Q: What does r2SCAN meta-GGA give for He_i diffusion in dititanium nitride (Ti2N) [P4_2/mnm] (highest saddle point on the [001] migration path, He adjacent to 4 Ti and 1 N)?
A: The QTAIM atomic charge q(He) is -0.18 e and the He Bader volume is 4.8 Å³.

Q: What does r2SCAN+rVV10 give for one He atom in amorphous CaMgSi2O6 (at one cell's lowest site, centred 2.6 Å from the nearest atom of the undisturbed glass, closest contact He to O 2.63 Å, at rest) (remark: a learned potential made the glass)?
A: The Bader topological charge of He is -0.03 e, the maximum host-atom displacement is 0.07 Å and the glass deformation energy E_def is 0.01 eV.